When a Zn atom (bonded to 4 O at 1.89 to 2.06 Å) in low-density non-crystalline InGaZnO4 (mass density 4.75 g/cm³) (quenched structure 3, no defects) is calculated with LAK on r2SCAN geometries (remark: such values missed their lab check; a learned potential made the glass), the C_Q(⁶⁷Zn) is 27.6 MHz.